With r2SCAN+rVV10, we obtain for amorphous Zr48Al31Hf21 oxide (remark: a learned potential made the glass) a specific heat capacity in the harmonic approximation at 100 K of 0.159 kJ/(kg K), a specific heat capacity in the harmonic approximation at 150 K of 0.254 kJ/(kg K), a specific heat capacity in the harmonic approximation at 200 K of 0.331 kJ/(kg K), a specific heat capacity in the harmonic approximation at 250 K of 0.390 kJ/(kg K), a specific heat capacity in the harmonic approximation at 300 K of 0.433 kJ/(kg K) and a specific heat capacity in the harmonic approximation at 400 K of 0.491 kJ/(kg K). With r2SCAN+rVV10, we obtain for hafnium tantalum oxide glass (Hf0.69Ta0.31O2.155) (remark: a learned potential made the glass) a specific heat capacity in the harmonic approximation at 500 K of 0.327 kJ/(kg K) and a specific heat capacity in the harmonic approximation at 600 K of 0.338 kJ/(kg K).